Simulation summary

formula, symmetry, method, lowest optical phonon frequency at Γ (imaginary shown as negative) [cm-1]
Al6P2As3Sb, "Cm, #8", PET-OMAD-S (machine-learned potential), 57.53